[BEEF-vdW] V₂Sr₃Se₇ (I4/mmm, #139), at 1.5 GPa: magnetic moment per atom = 0.18 μB/atom
[PET-OMat-S (machine-learned potential)] Cu₅NiCo₄ (Cm, #8): bulk modulus B0 = 167 GPa